Calculated properties

At the r²SCAN level, Y2Cu4GaSi3 [P-4m2] shows an ε2 at 0.5 eV excluding the intraband (Drude) term of 61, an ε2 at 0.75 eV excluding the intraband (Drude) term of 30, an ε2 at 1 eV excluding the intraband (Drude) term of 22, an ε2 at 1.25 eV excluding the intraband (Drude) term of 15, an ε2 at 1.5 eV excluding the intraband (Drude) term of 13 and an ε2 at 2 eV excluding the intraband (Drude) term of 16. At the r²SCAN level, CaAgAu4In2 [R-3m] shows a 5p orbital population per In atom (occupied states) of 2.5 and an occupied In 5p band center relative to the Fermi level of -3.40 eV.